- gas-phase reaction RhCl(cod) → Rh(cod) + Cl, cod: 1,5-cyclooctadiene: PBE0-D3(BJ) reactant Rh-Cl distance to the leaving group 2.269 Å, total Mayer-Wiberg bond order to the leaving ligand 0.54, relaxed force constant of the breaking bond 190 N/m, q_Bader(LG), reactant (LG = leaving group) -0.60 e, electronic dissociation energy to unrelaxed fragments 418 kJ mol⁻¹
- gas-phase reaction RhCl(CO)2 → Rh(CO)2 + Cl: PBE0-D3(BJ) reactant Rh-Cl distance to the leaving group 2.231 Å, total Mayer-Wiberg bond order to the leaving ligand 0.55, relaxed force constant of the breaking bond 233 N/m, q_Bader(LG), reactant (LG = leaving group) -0.53 e, electronic dissociation energy to unrelaxed fragments 402 kJ mol⁻¹